Simulation summary

## Sc4PtGa3 (Pmm2)
r2SCAN results
CIE L*: 76
CIELAB red-green coordinate a*: 4
CIE 1976 b* coordinate: 8
colour coordinate C* (CIELAB): 9